With HISS, we obtain for hydrogen substituting for oxygen (H_O) in a-InGaZnO4 at a low density of 4.75 g/cm³ (EF − E_CBM = 0, vs. ½O2 and ½H2) (remark: a learned potential made the glass; not checked against measurements) a root-mean-square deviation of the formation energy from its site average, charge +1 of 0.44 eV.